DFT results

Sr-Zn-In compound Sr4Zn2In in R-3m by r²SCAN → plasma frequency 2.89 eV, rms Fermi velocity 3.69 ×10⁵ m/s, resistivity times mean free path 24.8 ×10⁻¹⁶ Ω m², lowest plasma frequency 2.72 eV, highest plasma frequency 2.97 eV, resistivity times mean free path along best axis 23.3 ×10⁻¹⁶ Ω m²
La-Mg-Pt compound LaMg11Pt in C2/m by r²SCAN → electrons per atom (filled shells, La 5d) 3.2, band centre from the Fermi level (filled shells, La 5d) -1.22 eV, electrons per atom (filled shells, La 4f) 0.1, band centre from the Fermi level (filled shells, La 4f) -0.96 eV, electrons per atom (filled shells, Pt 5d) 9.5, band centre from the Fermi level (filled shells, Pt 5d) -3.22 eV